ωB97M-V//r2SCAN+rVV10 predicts that the reaction O-HfCl3* + N2H4 → O-HfCl2(NHNH2)* + HCl (co-reactant's ligand exchange; following O-H* + HfCl4 → O-HfCl3* + HCl; the grafted Hf is bonded to one O and one OH of the surface) on SiO2(101) surface (α-cristobalite) bearing 4.9 OH/nm² as single silanols (surface supercell of 1.63 nm²) (remark: not checked against measurements) has a reactant adsorption energy (negative if bound) of -1.38 eV, an energy of the separated products relative to the separated reactants of 0.60 eV, a reaction energy from separated reactants to separated products, best site found of 0.32 eV, a reaction energy ΔE, separated reactants → adsorbed products (before desorption) of 0.31 eV and an E_des of the gaseous product of 0.29 eV.

HSE06-D3(BJ)//r2SCAN+rVV10 gives the reaction BH3(g) → BH2* + H* (dissociative adsorption) at the two atoms of the upper terrace's last dimer (bare Si and bare Si) on Si(001)-(2×1):H surface with SB steps of the rebonded type, bare only at the reaction site (surface supercell of 4.73 nm²) (remark: not checked against measurements) a reactant adsorption energy (negative if bound) of -2.21 eV and an E_rxn (product vs. separated reactants) of -2.14 eV.

r2SCAN+rVV10 gives the ligand transfer Cl* + Sn(acac)2 → acac* + SnCl(acac), which hands acac to a top Hf atom (originally bonded to 4 O and 3 Cl) on Cl-terminated (-111) surface of monoclinic HfO2 with 9.2 Cl atoms per nm² (cell area 1.31 nm²) (remark: not checked against measurements; includes the strain of a crowded layer) a reactant adsorption energy before reaction (negative means binding) of -0.69 eV.

RPBE//r2SCAN+rVV10 gives the reaction AsH3(g) → AsH2* + H* (dissociative adsorption) at the two atoms of one dimer (bare Ge and bare Ge) on clean Ge(001)-2x1 with its in-plane lattice constant changed by −3.0% (surface supercell of 2.41 nm²) (remark: not checked against measurements) a reactant adsorption energy (negative if bound) of -0.17 eV and an E_rxn (product vs. separated reactants) of -0.93 eV.

RPBE//r2SCAN+rVV10 gives the reaction O-H* + AlMe2Cl → O-AlMeCl* + CH4 (first ligand exchange) on monoclinic ZrO2(-111) with a bridging hydroxyl coverage of 4.5 OH/nm² (surface supercell of 1.33 nm²) (remark: not checked against measurements) a reactant adsorption energy (negative if bound) of -0.96 eV, an energy of the separated products relative to the separated reactants of -2.48 eV, a reaction energy ΔE, separated reactants → adsorbed products (before desorption) of -2.40 eV and an E_des of the gaseous product of -0.08 eV.

rev-vdW-DF2//r2SCAN+rVV10 predicts that the etch step (*N)2(*NH)SiF + HCl(g) → (*N)2SiClF···*NH2 (HCl adding across the Si-N back bond (to *NH)) on β-Si3N4(0001) with 6.0 OH and 6.0 NH per nm² (1.50 nm² cell) (remark: not checked against measurements; the surface is metastable, as it has a lower form) has an E_ads of the reactant (negative if bound) of -0.22 eV and an energy of reaction (infinitely separated reactants to product) of 0.79 eV.

HSE06-D3(BJ)//r2SCAN+rVV10 predicts that the reaction SiCl4(g) → SiCl3* + Cl* (dissociative adsorption; SiCl3 goes to the C atom and Cl to the Si atom) at an atom of a step's edge and a top atom bonded to it (bare Si and bare C) on otherwise H-terminated 4H-SiC(000-1) with bilayer steps (surface supercell of 2.62 nm²) (remark: not checked against measurements) has a reactant adsorption energy (negative if bound) of -0.58 eV and an E_rxn (product vs. separated reactants) of -3.70 eV.

HSE06-D3(BJ)//r2SCAN+rVV10 with a CCSD(T) cluster correction gives the reaction SiH2Cl2(g) → SiH2Cl* + Cl* (dissociative adsorption; SiH2Cl goes to the P atom and Cl to the Si atom) at the two atoms of one dimer (bare Si and bare P) on otherwise H-covered Si(001)-2×1 (2.36 nm² cell) (remark: not checked against measurements) a reactant adsorption energy (negative if bound) of -0.44 eV.

ωB97M-V//r2SCAN+rVV10 predicts that the reaction O-GaEt2* + H2O → O-GaEt(OH)* + C2H6 (co-reactant's ligand exchange; following O-H* + GaEt3 → O-GaEt2* + C2H6; the grafted Ga is bonded to one O and one OH of the surface) on hydroxylated (010) surface of β-Ga2O3 with terminal and bridging OH densities of 5.8 and 5.8 nm⁻², respectively (surface supercell of 1.37 nm²) (remark: not checked against measurements) has a reactant adsorption energy (negative if bound) of -0.87 eV, an energy of the separated products relative to the separated reactants of -1.14 eV, a reaction energy from separated reactants to separated products, best site found of -1.72 eV, a reaction energy ΔE, separated reactants → adsorbed products (before desorption) of -1.34 eV and an E_des of the gaseous product of 0.20 eV.

rev-vdW-DF2//r2SCAN+rVV10 gives the reaction Si-H* + SiMe3(NMe2) → Si-SiMe3* + HNMe2 (ligand exchange on a hydrogen-ended surface) on Si0.5Ge0.5(100)(2×1)-H with all dimer atoms singly H-terminated (surface supercell of 1.22 nm²) (remark: not checked against measurements; one random arrangement of the alloy) a reactant adsorption energy (negative if bound) of -0.43 eV, an energy of the separated products relative to the separated reactants of 0.04 eV, a reaction energy ΔE, separated reactants → adsorbed products (before desorption) of -0.25 eV and an E_des of the gaseous product of 0.29 eV.

ωB97M-V//r2SCAN+rVV10 predicts that the ligand transfer F* + Sn(acac)2 → acac* + SnF(acac), which hands acac to a top Al atom (originally bonded to 3 O and 3 F) on F-terminated α-Al2O3(0001) (15.3 F/nm²) (cell area 1.37 nm²) (remark: not checked against measurements) has a reactant adsorption energy before reaction (negative means binding) of -0.72 eV and a ΔE (separated reactants → separated products) of 1.16 eV.

rev-vdW-DF2//r2SCAN+rVV10 predicts that the reaction aniline → NHPh* + H* (dissociative adsorption) on clean Co(0001) (surface supercell of 0.84 nm²) (remark: not checked against measurements) has a reactant adsorption energy (negative if bound) of -1.82 eV, an E_rxn (product vs. separated reactants) of -1.42 eV and a reaction energy at the most stable site found, from separated reactants to product of -1.83 eV.